{"compound": "ruthenium silicide Ru2Si", "space_group": "Pnma, No. 62", "system": "0.2 atomic percent excess ruthenium", "method": "PBEsol + dilute-defect thermodynamics", "remark": "the same calculation in r2SCAN missed its lab check on diffusion in compounds", "effective activation energy for Ru vacancy-mediated diffusion along the a axis at 300 °C (formation + migration) [eV]": 3.95, "effective activation energy for Si vacancy-mediated diffusion along the a axis at 300 °C (formation + migration) [eV]": 4.54}